Computed values

rhombohedral Pt3In2S2 (space group R-3m, #166), at the lattice parameters of Rh3In2S2 by r²SCAN => electrical resistivity at 300 K 66 uOhm cm
A15 Mo3Ir, +2% uniaxial deformation along [111] by HSE (remark: without LO-TO splitting) => highest optical phonon frequency at Γ 215 cm-1
trigonal Rh3Cd2Sb (space group P-3m1, #164), at the lattice parameters of Rh3Zn2Sb by HSE => theoretical band gap 0.0 eV
tetragonal CdSiN2 (space group I-42d, #122), (001) in-plane biaxial strain of +2.4% by HSE => volume per atom 12 Å³ per atom